Calculated properties

| formula | symmetry | system | theory | remark | result |
|---|---|---|---|---|---|
| Cu2Te3 | C2/m | (001) surface | optB86b-vdW | - | surface energy 0.39 J m⁻² |
| BaSiN2 | Cmce | - | an optimally tuned hybrid (PBE-based) | - | tuned SR EXX fraction 22.5 %; Wannier spread Ω of the orbital used for tuning 2.40 Å² |
| CuMn31N32 | I4/mmm | - | r2SCAN | - | magnetic moment 0.07 μ_B/atom |
| Tl4PbTe3 | I4/mcm | - | HSE06 | - | HSE06 hole complexity factor 5.0; mh* in the lightest direction (HSE06) 0.15 m0; HSE06 hole effective mass along the heaviest direction 0.27 m0; minimum vertical separation between the two highest valence bands near the VBM (HSE06) 0.60 eV; assured hole Fermi surface complexity factor (HSE06) 5.0; assured HSE06 hole DOS effective mass 0.62 m0 |
| LaTa7O19 | P-6c2 | - | HSE06 | - | average volume per atom 12.5 A^3/atom |
| LiMg2IO6(0001) surface | R3 | - | r2SCAN | may be polar | surface energy 1.00 J m⁻² |
| MgHg2Cd2Se5 | C2 | - | r²SCAN+rVV10 | - | magnetic moment 0.00 μ_B/atom |
| Sr3Sb4 | Fdd2 | - | r²SCAN+rVV10 | - | crystal density 5.14 g/cc; decomposition energy ΔEd (compound minus competing phases) 11 meV/atom; cohesion energy 3.43 eV atom⁻¹ |